Calculated properties

## V2WIr3 (P4/mmm)
DFT (r2SCAN) results
remark: metallic, and in good metals electrons carry most of the heat
bulk/shear modulus ratio: 2.05
longitudinal acoustic velocity: 5.54 km/s
transverse wave speed cT: 3.01 km/s
average sound velocity: 3.36 km/s
Debye temperature θD: 415 K
κph,min: 1.1 W/mK

## Lu3Mg2MnS8 (R-3m)
DFT (r2SCAN) results
orbital-resolved DOS at EF for Lu 5d (eV⁻¹ per Lu atom): 0.033
orbital-resolved DOS at EF for Lu 4f (eV⁻¹ per Lu atom): 0.002
orbital-resolved DOS at EF for Mn 3d (eV⁻¹ per Mn atom): 0.78
orbital-resolved DOS at EF for S 3p (eV⁻¹ per S atom): 0.22

## CsErTa₆Cl₁₈ (P-31c)
r²SCAN+rVV10 results
ab-plane effective electron mass: 13 mₑ
electron effective mass me* along the c direction: 6.5 mₑ

## Ti₃TaFe₈ (R3m)
DFT (r2SCAN) results
plasma energy ħω_p: 3.55 eV
√⟨v_F²⟩: 3.23 ×10⁵ m/s
resistivity–mean free path product (ρλ): 13.5 ×10⁻¹⁶ Ω m²
minimum plasma frequency: 3.39 eV
highest plasma frequency ωp in any direction: 3.63 eV
resistivity–mean free path product along the best axis: 12.9 ×10⁻¹⁶ Ω m²